## Na₅Ge₃ [#193]
DFT-r2SCAN results
calculated density: 2.81 g/cc
E_hull (compound itself excluded from the hull): 190 meV per atom
atomisation energy per atom: 2.10 eV per atom
D(E_F): 0.64 per eV per atom

## MgZnSi2P4 [C2]
r2SCAN+rVV10 results
calculated density: 2.83 g/cc
E_hull (compound itself excluded from the hull): 11 meV per atom
atomisation energy per atom: 3.86 eV per atom

## AuO [#14]
DFT-r2SCAN results
calculated density: 11.99 g/cc
E_hull (compound itself excluded from the hull): 11 meV per atom
atomisation energy per atom: 3.24 eV per atom

## LiAgCu₂O₄ [#12]
r2SCAN+U results
calculated density: 6.01 g/cc
E_hull (compound itself excluded from the hull): 41 meV per atom